Computed values

formula & symmetry & functional & ΔH_f [eV/atom] \\
\hline
Li-Cu compound Li3Cu & Fm-3m, #225 & RPA@r2SCAN & 0.04 \\